Ba3Au (Cmcm), (110) surface, 4.2 Å film; r²SCAN; mean distance to the nearest neighbour 3.376 Å; distance between the film's outermost nuclei 3.846 Å; shortest distance between two atoms 3.221 Å
triclinic Pb<sub>2</sub>CdS<sub>2</sub>Se (P1, triclinic), (010) facet, 4.2 Å thick film; HISS; ionization energy 5.79 eV
tetragonal Pt<sub>12</sub>AuSb<sub>3</sub> (P4/mmm, tetragonal), zinc-on-platinum substitution (site 1 of 5), 1 out of 24; r²SCAN+rVV10 (remark: doubtful: it includes the strain energy of another functional's geometry); substitution energy -1.00 eV
rhombohedral AgInSeTe (R3m, rhombohedral), (11-20) facet, 8.9 Å thick film; BEEF-vdW; ionization energy 5.33 eV
CaOCl (C2/m), sheet, 1 layer; vdW-DF-C09 (remark: doubtful); mean electron effective mass 0.83 m_e
tetragonal MgMnAu<sub>14</sub> (P4/mmm, tetragonal), neutral gold vacancy defect (site 2 of 5), 32 atoms per supercell; r²SCAN; density of states within about 0.4 eV of the Fermi level 0.311 states/eV per atom; spin polarisation near the Fermi level -8.11 %; net spin moment of the cell 9.378 μB; largest spin moment on one atom 4.483 μB
monoclinic MgBeSi<sub>2</sub>As<sub>2</sub>P<sub>2</sub> (C2, monoclinic); HSE03; computed band gap 1.54 eV
tetragonal WPtNi<sub>2</sub> (I-4m2, tetragonal); EAM (force field); elastic constant C11 132.5 GPa; elastic constant C12 249.8 GPa; elastic constant C13 185.1 GPa; elastic constant C33 296.8 GPa; elastic constant C44 76.54 GPa